Calculations on a Ga dangling bond (backed by three N) (charge +1; 1.0 Å into the GaN from the interface; nearest its centre are Ga at 0.0 Å, N at 1.9 Å and N at 1.9 Å) in a stack of SiO₂/GaN(11̄00) with PBEsol on HSE06 geometries (remark: atoms' shifts narrowly missed their lab check; one small model of the interface) yield an initial-state Ga 2p binding-energy shift caused by the defect (one atom 0.0 Å from the defect's centre) of 1.89 eV, an initial-state N 1s binding-energy shift caused by the defect (one atom 1.9 Å from the defect's centre, the 3rd highest in value of 3 sorts there) of 0.91 eV, an initial-state N 1s binding-energy shift caused by the defect (one atom 1.9 Å from the defect's centre, the 2nd highest in value of 3 sorts there) of 1.01 eV, an initial-state N 1s binding-energy shift caused by the defect (one atom 1.9 Å from the defect's centre, the highest in value of 3 sorts there) of 1.13 eV, an initial-state Ga 2p binding-energy shift caused by the defect (mean over 2 atoms 3.0 Å from the defect's centre) of 0.65 eV and an initial-state Ga 2p binding-energy shift caused by the defect (mean over 2 atoms 3.1 Å from the defect's centre) of 0.62 eV.

With ωB97M-V with measured sublimation enthalpies, we obtain for the reaction Ir(MeCp)(chd)(g) + 9/4 N2H4(g) → Ir(s) + C6H6(g) + 9/2 HCN(g) + 15/4 H2(g) + 3/2 CH4(g) (chd: 1,3-cyclohexadiene) (remark: this method missed its lab check) a reaction enthalpy at 298 K of 1.89 eV.